First-principles data

formula  space group  system  functional  theoretical band gap [eV]
CoAuO$_2$  P6$_3$/mmc, #194  -1.5% uniaxial strain along [0001]  HSE06  1.39
AgAuN2O6  P2  at 4 GPa  sX-LDA  2.81
AlNiMg$_2$  P6$_3$/mmc, #194  -1.5% uniaxial strain along [1-100]  r2SCAN  0.00
TcBa$_2$Se$_4$  I4/mmm, #139  -1.2% biaxial strain in the (100) plane  vdW-DF-cx  0.00
delta′-Ti$_2$N  -  +1.2% uniaxial strain along [001]  r2SCAN  0.00
NiCoFe$_2$Ge$_8$  Immm, #71  -0.8% biaxial strain in the (010) plane  r2SCAN  0.00
TiCdN$_2$  Pna2$_1$, #33  on the lattice of ZnTiN2  SG4  2.45
CoVBaP$_2$  I$\bar{4}$m2, #119  at 6 GPa  WC  0.00